Computed values

According to harmonic transition-state theory on r²SCAN+rVV10//rev-vdW-DF2, the reaction Cu(CH3CH(CH2)CH3)* + H* → Cu* + CH3CH(CH3)CH3* on Al/Cu-terminated η2-CuAl(001) (axes b < c < a) (remark: the same calculation in rev-vdW-DF2 missed its lab check on barriers; a lower minimum lies just before the saddle) has a log10 of the forward rate constant in s⁻¹ at 200 °C, per site at unit coverages of 1.3, a log10 of the forward rate constant in s⁻¹ at 300 °C, per site at unit coverages of 3.4 and a log10 of the forward rate constant in s⁻¹ at 400 °C, per site at unit coverages of 4.9.
According to harmonic transition-state theory on optB88-vdW//rev-vdW-DF2, the reaction MoCpN* + H* → MoN* + CpH* on Mo/N-terminated β-Mo2N(001) (remark: the same calculation in rev-vdW-DF2 missed its lab check on barriers; only an estimate, as no saddle converged) has a log10 of the forward rate constant in s⁻¹ at 200 °C, per site at unit coverages of -15.8, a log10 of the forward rate constant in s⁻¹ at 300 °C, per site at unit coverages of -11.0, a log10 of the forward rate constant in s⁻¹ at 400 °C, per site at unit coverages of -7.5 and a log10 k_b (s⁻¹ per site, unit coverages) at 300 °C of -4.4.
At the r²SCAN on r²SCAN+rVV10 geometries level, a C atom (bonded to H and 2 C) of intact adsorbed pyrrole on clean Ge(100)-p(2×2) with buckled dimers (surface concentration Γ = 0.78 nm⁻²) shows a ground-state Bader charge of C of 0.13 e.
According to DFT (r2SCAN), Al3Ni2 [P-3m1] (D5₁₃, tension along [10-10] with the transverse and shear stresses relaxed to zero) has a separation of the nickel–aluminum neighbours most extended by the load at 0% applied tensile strain of 2.417 angstrom, a separation of the nickel–aluminum neighbours most extended by the load at 1% applied tensile strain of 2.437 angstrom, a separation of the nickel–aluminum neighbours most extended by the load at 2.5% applied tensile strain of 2.466 angstrom, a separation of the nickel–aluminum neighbours most extended by the load at 5% applied tensile strain of 2.517 angstrom, a separation of the nickel–aluminum neighbours most extended by the load at 7.5% applied tensile strain of 2.568 angstrom and a separation of the nickel–aluminum neighbours most extended by the load at 10% applied tensile strain of 2.619 angstrom.